| Crystal | Method | Change in vacuum level upon adsorption of the 2D material [eV] |
|---|---|---|
| monolayer PdSe2 on Cd(10-10) | r2SCAN+rVV10 | 0.420 |
| ML HfS$_2$ contacted by Zn(10-10) | r2SCAN+rVV10 | 0.697 |
| monolayer ZrNCl on Zn(10-10) | r2SCAN+rVV10 | 0.419 |
| ML ZrS$_3$ contacted by Zn(10-10) | r2SCAN+rVV10 | 0.368 |